PBEsol run on ordered CdS₀.₈Te₀.₂ [#156] finished: stiffness matrix element C44 = 13.06 GPa, VRH Poisson's ratio = 0.372, polycrystalline longitudinal sound velocity = 3.845 km s⁻¹, transverse wave speed cT in a polycrystalline solid = 1.736 km s⁻¹, elastic-constant Debye temperature TD = 195.6 K